Simulation summary

Within GGA-PBE, Ni2GeSi (space group Pmn21) (+1% uniaxial strain along [100]) is found to have a volume of 13 Å³/atom.
Within LAK, LaYAl$_2$O$_6$ (space group No. 123) (remark: doubtful) is found to have a hole mass (harmonic mean over directions) of 0.882 m_e.